RbVH2P2O6 (Cmc2_1, orthorhombic) by r2SCAN+U => rms displacement along one axis at 0 K (Rb) 0.051 Å, rms displacement along one axis at 0 K (V) 0.041 Å, rms displacement along one axis at 0 K (H) 0.128 Å, rms displacement along one axis at 0 K (P) 0.044 Å, rms displacement along one axis at 0 K (O) 0.064 Å
Tl2CdGeTe4 (I-42m) by r2SCAN+rVV10 => rms displacement along one axis at 0 K (Tl) 0.051 Å, rms displacement along one axis at 0 K (Cd) 0.050 Å, rms displacement along one axis at 0 K (Ge) 0.045 Å, rms displacement along one axis at 0 K (Te) 0.044 Å
Bi6CoO8(SO4)2 (C2) by r2SCAN+U => rms displacement along one axis at 0 K (Bi) 0.032 Å, rms displacement along one axis at 0 K (Co) 0.047 Å, rms displacement along one axis at 0 K (S) 0.047 Å, rms displacement along one axis at 0 K (O) 0.067 Å
RbGeIO$_{6}$ (P312) by r²SCAN => rms displacement along one axis at 0 K (Rb) 0.052 Å, rms displacement along one axis at 0 K (Ge) 0.036 Å, rms displacement along one axis at 0 K (I) 0.030 Å, rms displacement along one axis at 0 K (O) 0.055 Å
BiYSe$_{3}$ (R3m) by r2SCAN+rVV10 => rms displacement along one axis at 0 K (Y) 0.041 Å, rms displacement along one axis at 0 K (Bi) 0.037 Å, rms displacement along one axis at 0 K (Se) 0.044 Å
Mg$_{4}$Te$_{3}$S (Pmm2) by r2SCAN+rVV10 => rms displacement along one axis at 0 K (Mg) 0.063 Å, rms displacement along one axis at 0 K (Te) 0.044 Å, rms displacement along one axis at 0 K (S) 0.056 Å
GaCd$_{2}$CuS$_{4}$ (Cm) by r²SCAN => rms displacement along one axis at 0 K (Cu) 0.058 Å, rms displacement along one axis at 0 K (Cd) 0.046 Å, rms displacement along one axis at 0 K (Ga) 0.045 Å, rms displacement along one axis at 0 K (S) 0.052 Å
chalcopyrite BeGeAs$_{2}$ by r²SCAN => rms displacement along one axis at 0 K (Be) 0.066 Å, rms displacement along one axis at 0 K (Ge) 0.039 Å, rms displacement along one axis at 0 K (As) 0.039 Å